First-principles data

NbOBrCl (C2) by r2SCAN+rVV10 with independent particles and HSE06's gap, where absorption reaches 1 per μm (remark: by direct transitions alone, 0.27 eV above the indirect gap) -> photon energy at which absorption reaches 1 per μm 2.07 eV
Li2SrGeO4 (lithium strontium germanate) (Pmn2_1) by r2SCAN -> calculated least direct gap 4.84 eV
NaHgBS3 (P-6c2) by r2SCAN+rVV10 -> static dielectric constant 8.0
Sr3Cd3Sb4 (I-43d) by HSE06 -> calculated band gap 1.02 eV